{"formula": "Si(111) terminated with one H per outermost Si atom", "case": "etch step (*Si)SiF3 + HF(g) → *SiH + SiF4(g) (HF breaking the last Si-Si back bond; once the site has reacted with 2 HF), 1.15 nm² surface cell", "xc": "transition-state theory on ωB97M-V//r2SCAN+rVV10", "remark": "r2SCAN+rVV10 missed its lab check on barriers", "log10 of the reaction rate per free site (s⁻¹) from the gas at 1 Torr and 25 °C": -22.1, "log10 of the reaction rate per free site (s⁻¹) from the gas at 1 Torr and 250 °C": -11.6, "log10 of the reaction rate per free site (s⁻¹) from the gas at 1 Torr and 600 °C": -5.8, "common logarithm of the elementary-step rate constant in s⁻¹ at 25 °C, referenced to the adsorbed state": -16.2, "common logarithm of the elementary-step rate constant in s⁻¹ at 250 °C, referenced to the adsorbed state": -4.4}